DFT results

At the DFT-PBEsol level, a (1 0 0)-oriented BaAu₃Si surface (I4mm) (thickness t = 9.3 Å) shows a surface energy of 0.8 J m⁻².
At the DFT (r2SCAN) level, a neutral S-on-Au antisite in AuCu2AlS4 (I-42m) (32-atom cell) shows an average nearest-neighbor outward relaxation at the defect site of 0.076 Å and a displacement d_max of the most displaced host atom of 0.253 Å.
According to DFT (r2SCAN), phosphorus substituting for sulfur (site 6 of 7) in GeSb₄S₇ (P2₁/m) (site fraction 1/28) (remark: doubtful: it includes the strain energy of another functional's geometry) has a substitution energy of 1.7 eV.
At the DFT (r2SCAN) level, a neutral Mg-on-La antisite in CaMg6La (P-6m2) (48-atom cell) shows a mean density of states in a window of roughly ±0.4 eV centred on EF of 0.659 states/eV per atom.
According to PET-OMat-S (machine-learned potential), a neutral Ga-on-As antisite (site 2 of 2) in Ga4PAs3 (P-4m2) (32-atom cell, from the pure elements) has an E_form of 1.8 eV.
At the DFT-PBEsol level, MnSe₂O₅ (C2/c) shows a maximum spin magnetic moment on a single atom of 4.230 Bohr magnetons.
According to hybrid DFT (HSE06), the (11-20) surface of RbAlPH (P63mc) (7.9 Å film) has an EA of 1.4 eV.
According to HSE03, a (0 1 0)-oriented La₅Ag₄ surface (C2/m) (thickness t = 8.0 Å) has a workfunction of 2.9 eV.
At the PET-MAD-S 1.6 (machine-learned potential) level, Ti₅Ru₄Cu (P4/m) shows a frequency of the lowest Γ-point optical mode (negative values denote imaginary frequencies) of 98.67 cm-1.
At the hybrid DFT (HSE06) level, a (0 0 1)-oriented HfNb₂Mo₈ surface (C2/m) (thickness t = 20.6 Å) shows a workfunction of 3.7 eV.
At the HSE03 level, a (112̄0)-oriented BeCd₂ZnS₄ surface (R3m) (thickness t = 9.6 Å) shows a calculated band gap of 2.8 eV.
According to optB88-vdW, a (1 1 0)-oriented Fe₃Co₂Pd surface (P4/mmm) (thickness t = 7.7 Å) has a workfunction of 4.7 eV.
At the PBEsol+D3(BJ) level, K₂CdGeSe₂S₂ (C2) (remark: doubtful: it includes the strain energy of another functional's geometry) shows a heat of formation of -0.9 eV/atom.
At the DFT (r2SCAN) level, W₂ReO₉ (Cmmm) shows an a of 7.407 Å, a b-axis lattice constant of 12.76 Å and a c of 3.792 Å.
According to hybrid DFT (HSE06), MnRh₅In₄ (P4/mmm) has a net magnetic moment μ of 0.5 μ_B/atom.
At the hybrid DFT (HSE06) level, potassium substituting for titanium in gamma TiAl (site fraction 1/16) shows a mean density of states in a window of roughly ±0.4 eV centred on EF of 0.580 states/eV per atom.
At the OFR2 level, CaPdZn₁₁ (P1̄) shows a mean density of states in a window of roughly ±0.4 eV centred on EF of 0.326 states/eV per atom.
According to r2SCAN+D3(BJ), a neutral In vacancy (next to 1 Ga and 3 S) in In2GaSe2S (P3m1) (36-atom cell) (remark: doubtful: the moment doesn't fit the electron count, so bands are partly filled on this k-mesh) has a total spin magnetic moment of the cell of 0.875 Bohr magnetons and a maximum spin magnetic moment on a single atom of 0.066 Bohr magnetons.
At the DFT (r2SCAN) level, a neutral cobalt vacancy in La₉Co₂Sn₃ (P3̄m1) (28-atom cell, chemical potentials of the pure elements) shows an E_form of 0.2 eV.
According to hybrid DFT (HSE06), Li substituting for Cu in La2Ni3CuAs4 (P-4m2) (1 in 4) has a mean density of states in a window of roughly ±0.4 eV centred on EF of 0.275 states/eV per atom.
At the LDA+SOC level, aluminum substituting for gallium in Zr₂PdGa (P4/mmm) (25% Al substitution) shows a mean density of states in a window of roughly ±0.4 eV centred on EF of 0.783 states/eV per atom.
According to DFT (r2SCAN), Bi₂AsSe (R3̄m) has a heat of formation of -0.1 eV/atom.
At the BLYP level, Bi substituting for Sn in Ba3SnN (Pm-3m) (1 in 8) shows a mean density of states in a window of roughly ±0.4 eV centred on EF of 1.112 states/eV per atom.
According to r2SCAN+SOC, a (112̄0)-oriented LaPt₄CuGa₂ surface (R3̄m) (thickness t = 8.5 Å) (remark: doubtful: it includes the strain energy of another functional's geometry) has a surface energy of 1.4 J m⁻².